Calculated properties

compound; space group; case; theory; remark; result
wurtzite GaN; P63mc; interstitial Fe, in its lowest form at each charge; HSE06; not checked against measurements; "(2+/3+) CTL above the VBM 0.14 eV; pressure coefficient of ε(+3/+2) − E_V -14 meV/GPa; pressure dependence of the (+3/+2) level depth below E_C, d(E_C − E_T)/dP 52 meV/GPa"
Ge in place of one Ta atom 4.0 Å below the Al-terminated Al3Ta(110) surface; -; Ge relaxes off the site; rev-vdW-DF2; -; "height of Ge relative to the top atomic plane of the clean surface -2.90 Å; off-site displacement of Ge 1.08 Å; shortest Ge–Al distance 2.62 Å; shortest Ge–Ta distance 3.12 Å; net charge on germanium (Bader partitioning) -1.32 e; largest shift in a host atom's position 0.77 Å"
β-Si3N4; P6_3/m; P incorporated on the N sublattice paired with a N vacancy defect, at the energy minimum of the migration path; HSE06; "a rival form or path lies close; not checked against measurements"; "lowest principal value of the force dipole tensor at defect charge q = +1, Fermi level at the top of the valence band (positive when it dilates the crystal) -3.4 eV; middle principal elastic dipole moment at charge +1, Fermi level at VBM (sign convention: positive expands the crystal) 15.7 eV; largest principal value of the elastic dipole tensor in charge state +1 with the Fermi level at the VBM (positive for lattice expansion) 27.4 eV"
O vacancy in amorphous In–Ga–O with a cation ratio In:Ga of 1:2; -; 180-atom model no. 8; HISS + transition-state theory with r2SCAN prefactors; "a learned potential made the glass; not checked against measurements; corrected for the glass's own relaxation; a lower path may be missing"; "E_a(D) of the defect (q = +2, 100–400 °C) 2.14 eV; log10 D_0 (cm²/s), q = +2, 100–400 °C -0.8"
gaseous CH2(SiCl3)2⁻; -; doublet, anion of: bis(trichlorosilyl)methane; ωB97X-D3(BJ); -; "least positive chlorine partial atomic charge (Hirshfeld) -0.32 e; highest net charge on an individual chlorine atom from Hirshfeld population analysis -0.10 e; least positive silicon partial atomic charge (Hirshfeld) 0.16 e; highest net charge on an individual silicon atom from Hirshfeld population analysis 0.34 e; total Hirshfeld charge of the CH2 moiety -0.24 e; minimum Hirshfeld spin population on any Cl atom 0.00"
4H-SiC; -; P incorporated on the C sublattice paired with a C vacancy defect, lowest formation energy configuration for each q; HSE06; "its two charges lie on unlike sites or axes; not checked against measurements"; "defect level E(+2/+1) − E_v, hydrostatic strain with ΔV/V₀ = -1.5% 0.971 eV; defect level E(+2/+1) − E_v, hydrostatic strain with ΔV/V₀ = +1.5% 1.010 eV; ε(+2/+1) − E_VBM at -2% biaxial (001) strain 0.865 eV; ε(+2/+1) − E_VBM at +2% biaxial (001) strain 0.904 eV; defect level E(+2/+1) − E_v in the most stable orientation, uniaxially stressed along [100] to -1% strain 0.900 eV; defect level E(+2/+1) − E_v in the most stable orientation, uniaxially stressed along [100] to +1% strain 0.971 eV"
aqueous conversion of [MoO3(C6H4O2)]²⁻ (distorted trigonal bipyramidal, singlet, ligand bound by 2 phenolic O) to [MoO3(C6H4O2)(H2O)]²⁻ (octahedral, singlet, ligand bound by 2 phenolic O); -; "balanced by liquid water; ligand, in any protonation state: catecholate"; LC-ωPBE-D3(BJ)/SMD//B3LYP-D4 with no outer waters; not checked against measurements; standard Gibbs free energy change at 25 °C 14.1 kJ mol⁻¹
dimethylaluminum chloride on Si(100)(2×1) with one Cl on every dimer atom; -; adsorbed without dissociation, 0.85/nm²; HSE06-D3//r2SCAN+rVV10; "not checked against measurements; counts from the monomer, though the vapour can be largely dimers; at best metastable, as a reacted form is lower in r2SCAN+rVV10"; adsorption energy (negative if bound) -0.46 eV
C54 TiSi2 (011) twin boundary with Mg substituting for Si; -; solute loading 0.88 atoms nm⁻², a the shortest axis, c the longest; r²SCAN; the solute's site lies off the boundary plane; "shortest Mg–Si interatomic distance 2.60 Å; shortest Mg–Ti interatomic distance 2.69 Å; Bader-analysis charge state of the magnesium solute (negative = electrons gained) 1.53 e; change in grain boundary normal expansion with respect to the clean boundary 0.04 Å"
polar orthorhombic (Pca21) Hf0.5Zr0.5O2 with Mg on 3.12% of the cation sites and compensating vacancies on 1.56% of the O sites; -; clamped to the polar phase's (001) plane at -1% biaxial strain, in its own lowest orientation, one quasi-random Zr16Hf15MgO63 cell; PBEsol; not checked against measurements; total energy difference with respect to the Pca2_1 ferroelectric film 0.0 meV per formula unit
gas-phase dissociation Ge(dmamp) → Ge + dmamp; -; dmamp: 1-dimethylamino-2-methyl-2-propoxo; ωB97M-V//ωB97X-D3(BJ); "not checked against measurements; an atom's spin-orbit lowering may be too small"; dissociation energy at 0 K 4.23 eV
WS2 monolayer supported on a polar α-In2Se3-like Ga2S3 monolayer; -; 2×2/√3×√3 interface, twist θ = 30°, polar sheet strained to commensurability, its P away from WS2, contact on its CN = 6 side; HSE06 on r2SCAN+rVV10 geometries; not checked against measurements; theoretical energy band gap 1.13 eV